Computed values

ordered HgSe0.25Te0.75 [P-43m, no. 215], -2.4% [111] uniaxial strain
functional: Stillinger-Weber (force field)
lowest optical-branch frequency at the BZ center (negative for an imaginary mode): 52.76 cm^-1

hcp Sc
functional: DFT (PBE)
lowest optical-branch frequency at the BZ center (negative for an imaginary mode): 132.6 cm^-1

Al3PAs2 [P3m1, no. 156]
functional: MACE-MPA-0 (machine-learned potential)
lowest optical-branch frequency at the BZ center (negative for an imaginary mode): 73.95 cm^-1

SiC [Fmmm, no. 69]
functional: PET-MAD-S 1.6 (machine-learned potential)
lowest optical-branch frequency at the BZ center (negative for an imaginary mode): 290.0 cm^-1

Al6N5P [P-6m2, no. 187]
functional: PET-OMat-S+D3(BJ) (machine-learned potential)
lowest optical-branch frequency at the BZ center (negative for an imaginary mode): -472.8 cm^-1

ZnO, (0001) biaxial strain, ε = -2.4%
functional: Tersoff (force field)
lowest optical-branch frequency at the BZ center (negative for an imaginary mode): -73.09 cm^-1

anatase-type SnO2, (001) biaxial strain, ε = +2.4%
functional: DFT (r2SCAN)
lowest optical-branch frequency at the BZ center (negative for an imaginary mode): 146.5 cm^-1
ε_∞ (isotropic average): 3.848
directionally averaged long-wavelength refractive index: 1.962
experiment: unstrained SnO2 (P42/mnm): electronic permittivity 4.1 (approximate value); unstrained SnO2 (tetragonal, P42/mnm): refractive index 1.997 (293 K)

Sc3CdC [Pm-3m, no. 221]
functional: PET-MAD-S 1.6 (machine-learned potential)
lowest optical-branch frequency at the BZ center (negative for an imaginary mode): 142.4 cm^-1

cubic perovskite CsPbF3, -0.5% [001] uniaxial strain
functional: CHGNet 0.3.0+D3(BJ) (machine-learned potential)
lowest optical-branch frequency at the BZ center (negative for an imaginary mode): 16.58 cm^-1

In2GaAlN4 [P21, no. 4]
functional: PET-MAD-S 1.6 (machine-learned potential)
lowest optical-branch frequency at the BZ center (negative for an imaginary mode): 104.1 cm^-1

rocksalt TaC [Fm-3m, no. 225], +1.5% [001] uniaxial strain
functional: PET-MAD-S 1.6 (machine-learned potential)
lowest optical-branch frequency at the BZ center (negative for an imaginary mode): 464.8 cm^-1

BC8 Si, at 4.5 GPa
functional: DFT (r2SCAN)
lowest optical-branch frequency at the BZ center (negative for an imaginary mode): 171.8 cm^-1

Ca2TiNbO6 [P4/mmm, no. 123]
functional: MACE-MPA-0 (machine-learned potential)
lowest optical-branch frequency at the BZ center (negative for an imaginary mode): -114.8 cm^-1

InBNP [P3m1]
functional: DFT (PBE)
lowest optical-branch frequency at the BZ center (negative for an imaginary mode): 129.6 cm^-1

SrMgFeH6 [F-43m]
functional: MACE-MPA-0+D3(BJ) (machine-learned potential)
lowest optical-branch frequency at the BZ center (negative for an imaginary mode): 161.6 cm^-1

Cs2GeF6 [Fm-3m, no. 225]
functional: DFT (r2SCAN)
lowest optical-branch frequency at the BZ center (negative for an imaginary mode): 63.96 cm^-1
ε_∞ (isotropic average): 2.015
directionally averaged long-wavelength refractive index: 1.419
n_e − n_o: 0.000

MoWS2Te2 [P-6m2], +1.5% biaxial strain in the (0001) plane, other dimensions held
functional: MACE-MPA-0+D3(BJ) (machine-learned potential)
lowest optical-branch frequency at the BZ center (negative for an imaginary mode): 15.62 cm^-1

GaBPSb [R3m, no. 160]
functional: DFT (r2SCAN)
lowest optical-branch frequency at the BZ center (negative for an imaginary mode): 84.66 cm^-1

PtS2 [P-3m1], -1% biaxial strain in the (0001) plane
functional: GFN1-xTB (tight binding)
lowest optical-branch frequency at the BZ center (negative for an imaginary mode): -273.8 cm^-1

SrMg4Si3 [P4/mmm, no. 123]
functional: PET-OMAD-S (machine-learned potential)
lowest optical-branch frequency at the BZ center (negative for an imaginary mode): 103.6 cm^-1

GaAs, +1.6% [110] uniaxial strain
functional: DFT (PBE)
lowest optical-branch frequency at the BZ center (negative for an imaginary mode): 244.9 cm^-1

α-SnO [P4/nmm], -2.25% biaxial strain in the (001) plane, other dimensions held
functional: PBE+D3
lowest optical-branch frequency at the BZ center (negative for an imaginary mode): 107.5 cm^-1

ScCl3 [R-3, no. 148], (0001) biaxial strain, ε = +4.5%
functional: r2SCAN+rVV10
lowest optical-branch frequency at the BZ center (negative for an imaginary mode): 76.98 cm^-1

Cs2AuAsI6 [P4/mmm, no. 123]
functional: MACE-MPA-0 (machine-learned potential)
lowest optical-branch frequency at the BZ center (negative for an imaginary mode): -48.56 cm^-1